First-principles data

With r²SCAN, we obtain for monoclinic Li3NbO4 (P2/c, No. 13) a stiffness coefficient c11 of 176 GPa, a stiffness coefficient c12 of 53.4 GPa, a stiffness coefficient c13 of 37.5 GPa, a stiffness coefficient c22 of 194 GPa, a stiffness coefficient c23 of 46.8 GPa and a stiffness coefficient c33 of 262 GPa. Calculations on hexagonal Ti4C2AsS (P-6m2, No. 187) with r²SCAN yield a wavelength of the dip in R(λ) of 710 nm and a reflectivity at the dip of 48 %.